First-principles data

Q: What does DFT-r2SCAN give for awaruite (Ni3Fe) (remark: without LO-TO splitting)?
A: The highest zone-center phonon frequency is 292 cm-1.

Q: What does PBEsol+D3(BJ) give for trigonal Li2BaSe2 (space group P-3m1, No. 164) (remark: without LO-TO splitting)?
A: The highest zone-center phonon frequency is 380 cm-1.

Task: estimate the DFT-r2SCAN result for trigonal CaSnF6 (space group P312, No. 149).
Answer: formation energy -3.31 eV/atom

Task: estimate the DFT-PBEsol result for rhombohedral Bi (-0.8% equibiaxial strain in (11-20)).
Answer: lowest optical phonon at the zone centre (negative if imaginary) 64.91 cm⁻¹